Computed values

ScNi5Al4 [P4/mmm], Mn substituting for Ni (14-fold site), 1 in 20
functional: DFT-PBEsol
density of electronic states g(E) within roughly 0.4 eV on either side of the Fermi level: 0.507 states/eV per atom

Nb2Te [P4/nmm], neutral H at an interstitial site (H(i)), 24-atom supercell, Te-rich conditions
functional: HSE06+D3(BJ)
remark: doubtful: it includes the strain energy of another functional's geometry
E_form: -0.5 eV

MgZrNb2O8 [C2], neutral antisite Mg on the Nb sublattice (Mg(Nb)) (site 2 of 2), calculated in a cell of 24 atoms
functional: DFT-PBEsol
calculated max. energy gap near E_F: 3.079 eV
calculated energy gap between occupied and unoccupied states: 0.000 eV

Mn2InTaO6 [R3], neutral antisite Ta on the In sublattice (Ta(In)), 40-atom cell, chemical potentials of the pure elements
functional: DFT-PBEsol
E_form: -1.0 eV

Zn2In3(100) surface [P4/mbm], 10.8 Å thin film
functional: MACE-MPA-0 (machine-learned potential)
γ_surf: 0.4 J m-2

In3Te4 [R-3m], Re atom occupying an In lattice site (Re(In)) (site 2 of 2), 1 in every 12 substituted
functional: rev-vdW-DF2
density of electronic states g(E) within roughly 0.4 eV on either side of the Fermi level: 0.378 states/eV per atom

silver chromium thiophosphate (AgCrP2S6) [P2/c]
functional: r²SCAN+rVV10
remark: not the ground state
largest on-site spin moment: 2.885 Bohr magnetons

InGaAl10Sb2As10 [Fmm2]
functional: DFT-r2SCAN
average distance from Ga to its 4 nearest neighbors: 2.535 Å

Cs2MoOBr5(100) surface [I4mm], 15.0 Å thin film
functional: r²SCAN+D3(BJ)
magnetic moment per atom: 0.1 μ_B/atom

PdNiAu6(100) surface [I4/mmm], 10.1 Å thin film
functional: DFT-r2SCAN
remark: doubtful
density of electronic states g(E) within roughly 0.2 eV on either side of the Fermi level: 0.599 states/eV per atom

Ta5W3 [P4/mmm], Sc atom occupying a Ta lattice site (Sc(Ta)) (site 3 of 3), 1 in every 20 substituted
functional: DFT-PBEsol
energy of substitution: 1.2 eV

HfCrAlC [P-6m2], neutral Hf vacancy, 32-atom cell, from the pure elements
functional: rev-vdW-DF2
remark: doubtful: it includes the strain energy of another functional's geometry
E_form: 4.2 eV

Mg2ZnWO6 [R3], Ag substituting for Mg (site 2 of 2), 1 in 8
functional: AM05
calculated max. energy gap near E_F: 2.068 eV
calculated energy gap between occupied and unoccupied states: 0.000 eV

Ta2NbMoC3 [R3m], Zr atom occupying a Ta lattice site (Zr(Ta)) (3-fold site), 1 in every 8 substituted
functional: DFT-r2SCAN
density of electronic states g(E) within roughly 0.4 eV on either side of the Fermi level: 0.388 states/eV per atom

Mn2Ag2AlS6(010) surface [C2/m], 15.2 Å thin film
functional: DFT-HSE06
magnetic moment per atom: 0.6 μ_B/atom

Pd6AlSn2(10-10) surface [P-62m], 6.1 Å thin film
functional: DFT-PBEsol
density of electronic states g(E) within roughly 0.2 eV on either side of the Fermi level: 0.369 states/eV per atom

AlNbC2(11-20) surface [R-3m], 9.3 Å thin film
functional: DFT-HSE06
remark: doubtful: it includes the strain energy of another functional's geometry
γ_surf: 2.8 J m-2

cesium hexachlorostannate(IV) (Cs2SnCl6) [P-3m1], (10-10) face, 12.5 Å thin film
functional: DFT-r2SCAN
γ_surf: 0.1 J m-2

LaZrGe [I4/mmm], neutral vacancy on the La sublattice (V(La)), 30-atom cell, chemical potentials of the pure elements
functional: DFT-r2SCAN
E_form: 2.6 eV

Zn3S2Te(10-10) surface [P6_3mc], 10.3 Å thin film
functional: HSE03+SOC
calculated electronic band gap: 1.1 eV

BaAgBiSe3(010) surface [P2_1/m], 6.4 Å thin film
functional: r²SCAN+D3(BJ)+SOC
remark: doubtful: it includes the strain energy of another functional's geometry
γ_surf: 0.7 J m-2

W3MoS3Te5 [P1], neutral S vacancy (site 3 of 3), 24-atom cell, from the pure elements
functional: MACE-MPA-0 (machine-learned potential)
remark: doubtful: it includes the strain energy of another functional's geometry
E_form: 3.4 eV

BaAlGa3O7 [P6_3]
functional: DFT-HSE06
θ_D^el: 540.2 K

KCu3Se2 [C2/m], neutral K interstitial, 36-atom cell
functional: DFT-HSE06
calculated max. energy gap near E_F: 1.000 eV
calculated energy gap between occupied and unoccupied states: 0.000 eV

SrCuMnSe3 [P2_1/m], neutral antisite Mn on the Cu sublattice (Mn(Cu)), calculated in a cell of 24 atoms
functional: DFT-PBEsol
density of electronic states g(E) within roughly 0.4 eV on either side of the Fermi level: 0.426 states/eV per atom
degree of spin polarisation around E_F: 70.85 %
net magnetic moment of the simulation cell (spin only): 21.98 Bohr magnetons
largest on-site spin moment: 3.907 Bohr magnetons

ordered Hf0.75Zr0.25O2 [P-42m], neutral native Hf interstitial (Hf(i)), 24-atom cell, chemical potentials of the pure elements
functional: DFT (LDA)
remark: doubtful: it includes the strain energy of another functional's geometry
E_form: 3.0 eV

AcScTeO6 [P312], neutral Li at an interstitial site (Li(i)), 27-atom cell, chemical potentials of the pure elements
functional: DFT-PBEsol
E_form: -0.9 eV

TiTaN [P3m1], Zr atom occupying a Ti lattice site (Zr(Ti)), x_Zr = 11.1%
functional: DFT-r2SCAN
lattice constant a: 3.042 Å
cell parameter along the c axis: 4.868 Å
avg. dopant–NN distance (3 neighbors): 2.188 Å
relative change in volume per atom: 1.740 %

Rb2OsF2Cl4 [C2/m], neutral native Rb interstitial (Rb(i)), calculated in a cell of 36 atoms
functional: r²SCAN+D3(BJ)-ATM
net magnetic moment of the simulation cell (spin only): 7 Bohr magnetons
largest on-site spin moment: 1.059 Bohr magnetons

stannite copper zinc tin sulfide, Co atom occupying a Cu lattice site (Co(Cu)), 1 in every 8 substituted
functional: DFT-r2SCAN
lattice constant a: 5.427 Å
cell parameter along the c axis: 10.83 Å
avg. dopant–NN distance (4 neighbors): 2.281 Å
relative change in volume per atom: 0.646 %

ordered Ta0.25Nb0.75Al3 [P2/m], Ge atom occupying an Al lattice site (Ge(Al)) (site 1 of 6), 1 in every 24 substituted
functional: DFT-r2SCAN
energy of substitution: 0.7 eV

Ba2RuFeO6 [Fm-3m], F atom occupying an O lattice site (F(O)), 1 in every 24 substituted
functional: DFT-PBEsol
remark: not the ground state; doubtful
energy of substitution: -1.8 eV